[PET-MAD-S 1.6+D3(BJ) (machine-learned potential)] AlAsSiS in P3m1, sheet, 1 layer: cleavage energy = 0.30 J m-2